Computed values

BLYP predicts that ordered Sn$_{0.2}$Ge$_{0.7}$Si$_{0.1}$ [Imm2] has a formation energy per atom of 0.05 eV per atom.
HSE06 hybrid DFT predicts that Cs4AuCuAs2 [C2/m] (at 8 GPa) has a theoretical bandgap of 1.14 eV.
r2SCAN meta-GGA gives Ca$_{3}$Ga$_{2}$P$_{4}$ [C2/c] an ε$_{s}$ of 18.6.
HSE06 hybrid DFT gives Ti2RhC [P63/mmc] (on the lattice of V2RhC) a theoretical bandgap of 0.00 eV.
r2SCAN+D3(BJ) gives GaBP2 [R3m] (-1.5% uniaxial strain along [1-100]) a theoretical minimum direct band gap of 1.514 eV.
LDA (VWN) gives YScAl$_{2}$N$_{4}$ [C2/m] a hole effective mass (harmonic mean over directions) of 0.461 mₑ.
vdW-DF3-opt1 gives Zr2GeC [R-3m] an atomic volume of 16.2 Å^3/atom.
In experiments on unstrained MnPd (CuAuI type, P4/mmm), the ordered moment is 4.4 μB (for Mn, 298 K, neutron diffraction). r2SCAN meta-GGA gives CuAu-I-type MnPd (+1% biaxial strain in (001), no Poisson relaxation) an electronic density of states near the Fermi level (within about 0.4 eV) of 0.322 states/eV per atom, a max. Γ phonon freq. (computed cell) of 203.3 1/cm, a maximum local spin moment of 4.281 μ_B, a total energy per atom referenced to zero strain of 2.496 meV/atom and a mean in-plane stress (negative in compression) of 2.615 GPa.